An unsupported 3.12-nm-thick nanosheet with (001) faces, made of tetragonal tungsten disilicide in I4/mmm (24 atomic layers, both faces Si-terminated and cut 1.29 Å above the next W layer) was studied in DFT-r2SCAN, where its relaxed interlayer spacing d_1,2 (layers numbered from the top) equals 1.247 Å, its relaxed interlayer spacing d_2,3 (layers numbered from the top) equals 1.267 Å and its relaxed interlayer spacing d_3,4 (layers numbered from the top) equals 1.293 Å. An unsupported 2.91-nm-thick nanosheet with (110) faces, made of cubic osmium monosilicide in Pm$\bar{3}$m (14 atomic layers) was studied in DFT-r2SCAN, where its relaxed interlayer spacing d_1,2 (layers numbered from the top) equals 2.067 Å, its relaxed interlayer spacing d_2,3 (layers numbered from the top) equals 2.078 Å and its relaxed interlayer spacing d_3,4 (layers numbered from the top) equals 2.078 Å. A free-standing 1.12 nm thick (110) film of W in Im-3m (5 atomic layers, with 7 F atoms/nm² adsorbed in an ordered layer on the top face) was studied in DFT-r2SCAN, where its relaxed interlayer spacing d_1,2 (layers numbered from the top) equals 2.176 Å, its relaxed interlayer spacing d_2,3 (layers numbered from the top) equals 2.251 Å and its relaxed interlayer spacing d_3,4 (layers numbered from the top) equals 2.252 Å. A free-standing 1.12 nm thick (111) film of RuAl in Pm-3m (13 atomic layers, both faces Al-terminated, with 6.5 F atoms/nm² adsorbed in an ordered layer on the top face) was studied in DFT-r2SCAN, where its relaxed interlayer spacing d_1,2 (layers numbered from the top) equals 0.747 Å, its relaxed interlayer spacing d_2,3 (layers numbered from the top) equals 0.928 Å and its relaxed interlayer spacing d_3,4 (layers numbered from the top) equals 0.804 Å. A free-standing 4 nm thick (111) film of Co in Fm-3m (20 atomic layers) was studied in DFT-PBEsol, where its relaxed interlayer spacing d_1,2 (layers numbered from the top) equals 1.936 Å, its relaxed interlayer spacing d_2,3 (layers numbered from the top) equals 2.036 Å and its relaxed interlayer spacing d_3,4 (layers numbered from the top) equals 1.983 Å. Within DFT-r2SCAN, an unsupported 0.75-nm-thick nanosheet with (101) faces, made of tetragonal copper dialuminide in I4/mcm (12 atomic layers, both faces Al-terminated and cut 0.34 Å above the next Cu layer, with 4.3 N atoms/nm² adsorbed in an ordered layer on the top face) (remark: partly reconstructed from the ideal cut) is found to have a relaxed interlayer spacing d_1,2 (layers numbered from the top) of 0.223 Å, an optimized spacing between atomic layers 2 and 3 counted from the top surface (negative since the layers have crossed) of -0.427 Å and a relaxed interlayer spacing d_3,4 (layers numbered from the top) of 2.269 Å.